bare W(110) surface, surface W atom (bonded to 10 W, and to O and C of the adsorbate; 0.1 Å above the adsorbate-free surface's top heavy atom; one of 3 alike) beside the adsorbed product of the step Ni(CO)4 → Ni(CO)3* + CO*, at a coverage of 0.88/nm²
functional: RPBE ΔSCF on r2SCAN+rVV10 geometries
remark: its lab check passed, but had no case like this; the product may have lower forms
binding energy of the W 4f7/2 photoemission line (zero at the Fermi level, calibrated using one measured line): 31.48 eV
ΔEB(W 4f7/2) relative to the substrate line: 0.09 eV